Calculated properties

Compound & Case & Functional & Remark & Relaxation energy (charge +2, from the geometry of charge +1) [eV] & Huang Rhys factor (charge +2, from the geometry of charge +1) & Effective phonon energy (charge +2, along the +2/+1 configuration coordinate) [meV] & Relaxation energy (charge +1, from the geometry of charge +2) [eV] & Huang Rhys factor (charge +1, from the geometry of charge +2) & Effective phonon energy (charge +1, along the +2/+1 configuration coordinate) [meV] \\
\hline
monoclinic HfO$_{2}$ & Se$_\text{O}$ defect, O site with Hf coordination number 3 and average bond distance 2.08 Å, supercell moment 0 μB for charge +2, 1 μB for charge +1 & DD-r2SCAN & it has rearranged away from the named sites; a lower electronic state was found; one charge is never the lowest (negative U); such values missed their lab check & 2.03 & 55 & 34 & 2.18 & 90 & 22 \\